Computed values

We ran PBEsol on YRhNiB2C (I-4m2, #119) (remark: without LO-TO splitting) and found that its highest-frequency Γ mode without LO–TO splitting is 1267 cm-1. When a neutral B-on-Ni antisite in ScIr2NiB (P4/mmm) (30-atom cell) is calculated with HISS, the density of states within about 0.4 eV of the Fermi energy is 0.185 states/eV per atom. When a neutral Sr-on-Pt antisite (site 1 of 3) in Sr2Pt4Zn3In (P-4m2) (30-atom cell) is calculated with r2SCAN+SOC, the density of states within about 0.4 eV of the Fermi energy is 0.396 states/eV per atom. When P substituting for Te (next to 1 Pd, 2 Pt and 1 Se) in PtPdTe2Se2 (Pc) (1 in 8) is calculated with HSE06, the theoretical highest occupied to lowest unoccupied eigenvalue gap is 0.000 eV. When S_N (next to 4 Sc and 1 Y) in YSc2N3 (Cmcm, #63) (site fraction 1/18) is calculated with r2SCAN+SOC, the substitution energy E_sub is 0.99 eV. When V_Si^× (10-fold site) in HfTi3C2Si2 (Pm, #6) (relative to the pure elements, supercell of 32 atoms) is calculated with rev-vdW-DF2 (remark: doubtful: it includes the strain energy of another functional's geometry), the defect formation enthalpy ΔH_f is 1.10 eV. We ran HSE06 on Ti10TaNb (C2/m, #12) and found that its density of states within about 0.4 eV of the Fermi energy is 1.043 states/eV per atom and its formation energy referenced to the Cmmm phases of Ti5Ta and Ti5Nb is 1.240 meV per atom. We ran r2SCAN on the (110) face of Ti2TaNbC4 (P4mm, #99) (film 8.8 angstroms in thickness) and found that its specific surface energy is 1.62 J/m2. We ran HSE12s on V_Zr^× in Zr2Ir3In2 (R-3m, #166) (calculated in a cell of 28 atoms) and found that its density of states within about 0.4 eV of the Fermi energy is 0.348 states/eV per atom. We ran vdW-DF2 on ScIr2Ga4 (R-3m, #166) and found that its density of states within about 0.4 eV of the Fermi energy is 0.469 states/eV per atom. When Fe_Au in Sr2CoAuN (P4/mmm, #123) (site fraction 1/6) is calculated with HSE06, the spin polarisation near the Fermi level is -1.10 %, the total spin moment per cell is 3.106 μ_B and the maximum site-projected spin moment is 3.148 μ_B. We ran PBEsol on a (100) surface slab of Mg2LaSnGe (roughly 9 angstroms thick) and found that its density of states within about 0.2 eV of the Fermi energy is 0.660 states/eV per atom. When Ta2NbSiC4 (P3m1, #156) is calculated with PBEsol, the density of states within about 0.2 eV of the Fermi energy is 0.467 states/eV per atom, the Voigt–Reuss–Hill shear modulus is 76.44 GPa, the E_VRH is 204.9 GPa, the C11 is 331.9 GPa, the C12 is 135.2 GPa and the C13 is 153.9 GPa. We ran r2SCAN+SOC on Sc_Mo in WC-type molybdenum mononitride (P-6m2, #187) (dopant: Sc, 12.5%) and found that its density of states within about 0.4 eV of the Fermi energy is 0.435 states/eV per atom. When the (110) face of TlCuHfS3 (Cmcm, #63) (film 7.1 angstroms in thickness) is calculated with HSE06, the specific surface energy is 0.44 J/m2. When the (110) face of V2Ru2Ga (Cmcm, #63) (film 8.9 angstroms in thickness) is calculated with LDA, the work function Φ is 3.72 eV.